DFT results

La2TaNbO8 (P2, no. 3), Zr_La defect (site 1 of 2), 1 in 4
functional: r²SCAN
energy of substitution: 2.15 eV

zincblende BeSe, I_Se defect, 1 in 27
functional: HSE
remark: doubtful: it includes the strain energy of another functional's geometry
energy of substitution: 3.49 eV

ZrCu4Al8 (C2/m), Zn substituting for Al (12-fold site), 1 in 16
functional: GGA-PBEsol
energy of substitution: -0.26 eV

CrFe2Al (P4/mmm, no. 123), (110) face, 3.9 Å film
functional: GGA-PBEsol
remark: doubtful
average DOS within approximately ±0.2 eV of the Fermi level: 1.033 states/eV per atom
spin polarization near the Fermi level: -31.26 %
highest spin magnetic moment among all atomic sites: 1.445 μ_B

Zr4TiIn3 (I4/mmm, no. 139), (100) face, 8.7 Å film
functional: DFT-LDA
remark: doubtful: it includes the strain energy of another functional's geometry
surface formation energy: 1.66 J/m²

CaPd2Sn (P63/mmc, no. 194), Pb_Sn defect, 1 in 8
functional: HSE
average DOS within approximately ±0.4 eV of the Fermi level: 0.401 states/eV per atom

LaAlGe (P63/mmc, no. 194), Hf_La defect (site 1 of 2), 1 in 12
functional: rVV10
remark: doubtful: it includes the strain energy of another functional's geometry
energy of substitution: 2.17 eV

Ti5Ge3O (P63/mcm)
functional: DFT-LDA
average DOS within approximately ±0.4 eV of the Fermi level: 0.592 states/eV per atom

Mg2Cd2SeTe3 (R3m), neutral Se interstitial, 32-atom cell, from the pure elements
functional: GGA-PBEsol
formation energy: 1.00 eV

CaNiRuGe2 (I-4m2, no. 119), (100) face, 8.0 Å film
functional: r²SCAN
work function Φ: 4.16 eV

CsMg4As3 (P4/mmm, no. 123), S_As defect (8-fold site), 1 in 12
functional: HSE
remark: doubtful: it includes the strain energy of another functional's geometry
energy of substitution: 0.48 eV

Nb5In (P4/mmm, no. 123), (101) face, 9.6 Å film
functional: HISS
work function Φ: 3.54 eV

YZrMo4 (F-43m, no. 216), Hf_Zr defect, 1 in 4
functional: rev-vdW-DF2
average DOS within approximately ±0.4 eV of the Fermi level: 0.894 states/eV per atom

RbNaCdO2 (C2/c, no. 15)
functional: GGA-PBEsol
formation energy: -1.18 eV atom⁻¹

Na3GaF6 (R-3, no. 148), Pb_Ga defect, 1 in 4
functional: PBEsol+D3(BJ)
cell spin magnetic moment: 1 μ_B
highest spin magnetic moment among all atomic sites: 0.313 μ_B

Rb2TeCl6 (I4/m, no. 87), (101) face, 11.8 Å film
functional: r²SCAN
surface formation energy: 0.08 J/m²